First-principles data

| Crystal | Symmetry | Case | Functional | Remark | Surface energy σ [J m⁻²] |
|---|---|---|---|---|---|
| Cs₂HF (112̄0) surface | R3̄m | d_slab = 4.4 Å | PBEsol+D3(BJ) | doubtful: it includes the strain energy of another functional's geometry | 0.3 |
| SnSiO₄ (0 1 0) surface | Cmmm | d_slab = 9.7 Å | rev-vdW-DF2 | doubtful: it includes the strain energy of another functional's geometry | 1.5 |
| KAg₂AsO₄ (1 0 0) surface | I4̄2m | d_slab = 8.8 Å | revPBE+D3(BJ) | doubtful: it includes the strain energy of another functional's geometry | 0.6 |
| CuPt-ordered Ga₂AsSb (112̄0) surface | R3m | d_slab = 10.6 Å | GGA-PBE | - | 0.4 |
| Co2GaAl2 | P3m1 | (11-20) surface, 8.0 Å film | GGA-PBEsol | - | 1.9 |
| cubic BAs | F-43m | (110) surface, 5.1 Å film | GGA-PBE | - | 1.5 |
| beta-Ga2O3 | C2/m | (001) surface, 22.3 Å film | LDA | - | 1.5 |
| fluorite-type PtAl2 | Fm-3m | (110) surface, 6.3 Å film | PW91 | doubtful: it includes the strain energy of another functional's geometry | 1.4 |